Task: estimate the DFT-HSE06 result for the v_Cr (q = 0) defect in a sheet of Cu2CrS4 (simulation box of 28 atoms) (remark: doubtful).
Answer: calculated widest gap near the Fermi level 0.752 eV and calculated gap between filled and empty levels 0.752 eV